Calculated properties

trigonal Ba4AlGa3Si4H4 (P3m1)
functional: PBEsol
ΔEf: -0.49 eV/atom

tetragonal EuRu4Ni5Si4 (I4/mcm)
functional: PBE+U
ΔEf: -0.37 eV/atom

tetragonal BaSrHfZrO6 (P4/nmm)
functional: PBEsol
ΔEf: -3.37 eV/atom

monoclinic InGaAlP3 (Cm)
functional: r2SCAN
ΔEf: -0.53 eV/atom